First-principles data

MgZnHg4S6 (Cm)
functional: hybrid DFT (HSE06)
calculated minimum vertical band gap: 1.349 eV

Ba2HfZrF12 (C222)
functional: M08-SO
calculated minimum vertical band gap: 12.36 eV

In2Ga3P4As (Cm), +2% uniaxial strain along [100]
functional: hybrid DFT (HSE06)
calculated minimum vertical band gap: 1.542 eV
strain energy: 3.593 meV atom⁻¹
stress along the uniaxial loading direction (positive for tension): 2.669 GPa

W2SO5 (P4mm), +2.4% shear strain between [001] and [110]
functional: HSE12
calculated minimum vertical band gap: 2.208 eV